DFT results

crystal & space group & case & theory & result \\
\hline
Y$_{4}$MgNi$_{4}$H (yttrium magnesium nickel hydride) & No. 44 & spin-unpolarized & DFT (r2SCAN) & mass per unit volume 5.46 g/cm^3; E$_{coh}$ 4.28 eV atom⁻¹; Fermi-level density of states 0.637 per eV per atom \\
Li$_{4}$Ti$_{5}$O$_{12}$ (lithium titanium oxide) & No. 15 & - & DFT (r2SCAN) & high-frequency dielectric constant ε$_{∞}$ (r2SCAN) 4.50 \\